DFT results

LaAu [Cmcm, #63], neutral H interstitial, under -0.5% of biaxial strain in the (001) plane, 24-atom cell, La-rich by PET-OMat-S (machine-learned potential) → formation energy -0.45 eV
GeSi2 [P3m1], neutral Ge vacancy (site 2 of 2), 24-atom cell, Ge-rich by MACE-MPA-0 (machine-learned potential) → formation energy 2.10 eV
zinc-blende BP [F-43m], neutral P-on-B antisite, 54-atom cell, P-rich by SCAN (remark: doubtful: it includes the strain energy of another functional's geometry) → formation energy 2.82 eV
Nb$_2$CAs MAX phase [P6$_3$/mmc, #194], neutral As vacancy, 32-atom cell, from the pure elements by SevenNet-0 (machine-learned potential) → formation energy 1.47 eV
LiCrSSe [R3m, #160], neutral S vacancy, 28-atom cell, from the pure elements by DFT-PBE → formation energy 3.01 eV
MgZn$_3$O$_4$ [P3m1, #156], neutral Mg vacancy (site 2 of 2), 48-atom cell, from the pure elements by SevenNet-l3i5 (machine-learned potential) → formation energy 7.78 eV
LiBeAs [P4/nmm, #129], neutral H interstitial, 48-atom cell, from the pure elements by AM05 (remark: doubtful: it includes the strain energy of another functional's geometry) → formation energy 1.61 eV
ZnTe [Imm2, #44], neutral Zn vacancy, under -3% of biaxial strain in the (110) plane, 32-atom cell, Te-rich by DFT (LDA) (remark: doubtful: it includes the strain energy of another functional's geometry) → formation energy 1.49 eV
delafossite LaCuO$_2$, neutral O vacancy, 32-atom cell, from the pure elements by DFT-PBE → formation energy 5.07 eV
GaAl$_4$As$_3$Sb$_2$ [Cm, #8], neutral As on the Al site (next to 2 As and 2 Sb), 30-atom cell, from the pure elements by DFT-r2SCAN → formation energy 2.10 eV
In$_2$BAs$_3$ [P3m1, #156], neutral In self-interstitial, under +3% of biaxial strain in the (0001) plane (on the ordered crystal's own axes), 24-atom cell, from the pure elements by DFT-PBE → formation energy 1.02 eV
Pb$_2$ZrTiO$_6$ [Pm, #6], neutral O vacancy (next to 2 Ti), 30-atom cell, from the pure elements by MACE-MPA-0 (machine-learned potential) (remark: doubtful: it relaxed to a cell whose proportions differ from the given one's by over 8%) → formation energy 4.64 eV
trechmannite (AgAsS$_2$), neutral S on the As site, 24-atom cell, from the pure elements by PET-MAD-S 1.6+D3(BJ) (machine-learned potential) → formation energy 1.36 eV
Li4MoFe3P4 [Amm2], neutral Li vacancy (next to 3 Fe, 4 Li, 1 Mo and 5 P), 24-atom cell, from the pure elements by SevenNet-l3i5 (machine-learned potential) → formation energy 1.32 eV
Pt$_3$S$_2$Se$_4$ [P3m1, #156], neutral S vacancy (site 1 of 2), 36-atom cell, from the pure elements by MACE-MPA-0 (machine-learned potential) (remark: doubtful: it includes the strain energy of another functional's geometry) → formation energy 1.03 eV
Al4P3As [Amm2], neutral Al-on-As antisite, 32-atom cell, from the pure elements by DFT (LDA) (remark: doubtful: it includes the strain energy of another functional's geometry) → formation energy 3.89 eV